B_i diffusion in MoP (space group P-6m2, hexagonal) was studied in r²SCAN+rVV10 on rescaled r²SCAN geometries (remark: not checked against measurements), where its diffusion barrier along [001] without ZPE correction equals 0.84 eV and its ZPE-corrected migration barrier in the [001] direction (ZPE from r2SCAN) equals 0.82 eV.